First-principles data

Crystal	Symmetry	System	experiment	Functional	Remark	Result
trirutile TiLi2F6	-	-	-	DFT-HSE06	-	calculated band-gap energy 6.67 eV
InGaSSe	R3m	sheet, 4 layers	-	r²SCAN+rVV10	doubtful	electron affinity (EA) 3.92 eV
α-cristobalite SiO2	-	(001) facet, t_film = 7.0 Å	SiO2 (amorphous): ionisation energy 9.4 eV	DFT-HSE06	-	ionization potential 9.29 eV
Mg6AgIn	P4/mmm	Au substituting for Mg (next to 4 In and 8 Mg), 1 in 24	-	optB88-vdW	-	average DOS within approximately ±0.4 eV of the Fermi level 0.393 states/eV per atom
ordered Ta0.5Nb0.5C	P-3m1, no. 164	(10-10) facet, t_film = 8.1 Å	-	DFT-PBEsol	-	vacuum work function 4.66 eV
Al4CuRu	R-3m, no. 166	(11-20) facet, t_film = 8.1 Å	-	vdW-DF2	-	average DOS within approximately ±0.2 eV of the Fermi level 0.468 states/eV per atom
ordered Si0.5Ge0.5O2	C2221, no. 20	(110) facet, t_film = 5.0 Å	-	DFT-PBEsol	doubtful: the cells may differ in a second way, such as a distortion that only some of them made, so their differences needn't come from the stated change	electron affinity (EA) 4.30 eV
YRu2P2	I4/mmm	(100) surface, 4.0 Å film	-	AM05	doubtful: it includes the strain energy of another functional's geometry	specific surface energy 2.26 J/m2
ordered Zr0.5Ti0.5N	P4/mmm, no. 123	-	-	BLYP	-	average DOS within approximately ±0.2 eV of the Fermi level 0.413 states/eV per atom; ⟨vF⟩ 7.316 10⁵ m/s
ReMoS2Te2	Imm2, no. 44	(110) facet, t_film = 15.0 Å	-	PET-OMAD-S (machine-learned potential)	-	specific surface energy 0.59 J/m2
In2SbBi	R3m, no. 160	-	-	DFT-PBE	-	unit-cell parameter a 4.769 Å; lattice parameter c 23.37 Å; ρ 6.064 g/cm3; mean nearest-neighbour distance 2.901 Å; separation of the closest pair of atoms 2.882 Å
TiWAl6	Cmmm	neutral Ti vacancy, 32-atom cell	-	optB88-vdW	-	average DOS within approximately ±0.4 eV of the Fermi level 0.312 states/eV per atom